{"formula": "C (carbon)", "sg": "Fd-3m", "case": "selenium at a substitutional site (SeC), charge -1, spin 1/2, about Cs symmetry, nucleus: C with 4 C at 1.53 to 1.59 Å, 2.7 Å from the atom with the most spin, mean of 2 alike", "xc": "DD-PBE0 on HSE06 geometries", "remark": "this charge is never the stable one; probably depends on the cell's size", "¹³C isotropic hyperfine parameter a_iso [MHz]": 71.4, "¹³C anisotropic hyperfine parameter b (A∥ = a + 2b) [MHz]": 0.42, "net unpaired spin inside the atomic Voronoi polyhedron [electrons]": 0.015}
{"formula": "4H-carborundum", "case": "scandium-aluminum pair (ScSi–AlSi), 4H polytype, charge -1, spin 1/2, on the hexagonal site of Si and the quasi-cubic site of Si, about Cs symmetry, nucleus: C with 3 Si at 1.85 Å and 1 Al at 1.95 Å, 3.08 Å from the atom with the most spin, mean of 2 alike", "xc": "r2SCAN on HSE06 geometries", "remark": "in a test radical the isotropic part was over 25% off the all-electron value", "¹³C isotropic hyperfine parameter a_iso [MHz]": 6.12, "¹³C anisotropic hyperfine parameter b (A∥ = a + 2b) [MHz]": 3.07}